[rSCAN] Ge5C7 in #8: electronic DOS in a window of about ±0.4 eV centered on the Fermi energy = 0.165 states/eV per atom
[DFT (PBEsol)] MgErCu2 in #225 (remark: not the ground state): electron spin polarization in an energy window around EF = -72.98 %, maximum spin magnetic moment on a single atom = 2.545 μ_B
[DFT-LDA] Rb2Li2ZrS4 in #3, C222 order with 100% unlike pairs: calculated band gap = 2.77 eV
[DFT (PBEsol)] InAl3Sb3As in P3m1, +2% biaxial strain in the (11-20) plane, other dimensions held: strain energy per atom = 8.679 meV/atom, average of the two in-plane principal stresses (tension taken as positive) = 2.334 GPa
[PET-OMat-S (machine-learned potential)] Cs2Rb2NiPdSe4 in #25: atomic volume = 31.3 Å^3/atom
[MACE-MPA-0 (machine-learned potential)] NiAg8In5 in #38: minimum optical phonon frequency ω_min at the Γ point (imaginary modes negative) = 17.99 1/cm
[DFT (PBEsol)] Mn3Co4Al in Cmmm, +0.75% biaxial strain in the (001) plane: electronic DOS in a window of about ±0.2 eV centered on the Fermi energy = 0.614 states/eV per atom, electron spin polarization in an energy window around EF = 87.82 %, maximum spin magnetic moment on a single atom = 2.696 μ_B, strain energy per atom = 1.224 meV/atom, average of the two in-plane principal stresses (tension taken as positive) = 2.316 GPa
[DFT (r2SCAN)] ScGaN2 in #166: E_f = -1.18 eV/atom
[r2SCAN+rVV10] Al2Ga5N4As3 in Imm2: electronic DOS in a window of about ±0.4 eV centered on the Fermi energy = 0.112 states/eV per atom
[DFT (PBEsol)] Ge7Si2C in #160, at 3 GPa: electronic DOS in a window of about ±0.2 eV centered on the Fermi energy = 0.107 states/eV per atom
[vdW-DF-cx] MgIn2 in #139: electronic DOS in a window of about ±0.2 eV centered on the Fermi energy = 0.442 states/eV per atom, average electron speed at the Fermi level = 11.11 10⁵ m/s
[PBEsol+DMFT] RuCoCuAl in #99, +4.5% shear strain between [001] and [110]: calculated band gap = 0.00 eV